Simulation summary

Compound	Method	Valence-band edge of KNbO3 above that of K0.5Ag0.5TaO3 [eV]	Calculated band gap of KNbO3 [eV]	Calculated band gap of K0.5Ag0.5TaO3 [eV]
KNbO3/K0.5Ag0.5TaO3 heterojunction, pseudomorphic on K0.5Ag0.5TaO3(001)	a dielectric-dependent hybrid+SOC	-0.107	2.933	3.584